Simulation summary

Compound & Method & Density of states within about 0.2 eV of the Fermi level [states/eV per atom] & Mean Fermi velocity [10⁵ m/s] & Drude plasma energy (mean over directions) [eV] & Resistivity times mean free path, ρλ (mean over directions) [10⁻¹⁶ Ω m²] \\
\hline
CsCl-type MgPd & PBEsol & 0.450 & 7.835 & 7.591 & 8.049 \\